First-principles data

r²SCAN gives Fe0.65P0.21Zr0.08Ga0.06 amorphous alloy (remark: a learned potential made the glass; the density missed its lab check) a mean coordination by solid-angle shells of 11.880 and a mean bond length by solid-angle shells of 2.617 Å.

r²SCAN predicts that La2Pt (No. 62) has a platinum electric field gradient (Vzz) of 13.5 ×10²¹ V/m² and an EFG asymmetry (Pt) of 0.57.

PBE0 gives ZrPt (No. 63) a ΔEf of -1.26 eV/atom. In the lab, ZrPt (Cmcm) shows a formation enthalpy of -0.99 eV/atom.

r²SCAN predicts that the Yb3Si5/ZnTe(110) interface has an interface energy per unit area of -0.27 J/m².

HSE06+SOC gives AgIn5Se4S4 (P-42m) an intrinsic a-axis thermopower at 600 K of -538 μV K⁻¹ and an intrinsic Seebeck coefficient along the c axis at 600 K of -1023 μV K⁻¹.

r²SCAN predicts that the Mössbauer hyperfine parameters of 193Ir in La2IrZn2 (No. 12) has a ΔEQ(Ir) of -6.03 mm/s, an iridium electric field gradient (Vzz) of -37.7 ×10²¹ V/m² and an EFG asymmetry (Ir) of 0.47.

r2SCAN+rVV10 with HSE06 band edges predicts that PbI2(0001) (P63mc) [4H polytype] with a PrMg(100) (Pm-3m) overlayer (remark: this method failed a lab check: a barrier's change between two metals on one substrate; 4f levels left out) has a φBn of 0.03 eV.

r2SCAN+SOC gives ilmenite-type sodium manganese trichloride an orbital moment of Mn for c-axis magnetisation of 0.004 μB and a mL(Mn) with spins along the a direction of 0.004 μB.

HSE06+SOC predicts that electrons as charge carriers in anti-PbCl2-type caesium sulfide has a peak relaxation-time-normalized power factor at 300 K with S at least 100 μV K⁻¹ in absolute value of 2.3 ×10¹⁰ W/(m K² s), a peak relaxation-time-normalized power factor at 600 K with S at least 100 μV K⁻¹ in absolute value of 6.9 ×10¹⁰ W/(m K² s) and a peak relaxation-time-normalized power factor at 900 K with S at least 100 μV K⁻¹ in absolute value of 17 ×10¹⁰ W/(m K² s).

r2SCAN with HSE06 band edges gives C on O's site in AlGeO3 (P-31m) (in the growth that favours it most) a defect formation energy at the valence band maximum (q = +4) of 2.44 eV.

r²SCAN predicts that CuIrTeO6 (No. 163) has a spin-wave stiffness constant D of 512 meV Å² and an exchange stiffness A of 4.1 pJ/m.

r2SCAN with HSE06 band edges predicts that a substitutional vanadium impurity at the Zn site in CaZnOS (calcium zinc oxysulfide) (No. 186) (remark: further charges may be stable) has a charge-state transition level (3+/2+) referenced to the VBM of 0.09 eV.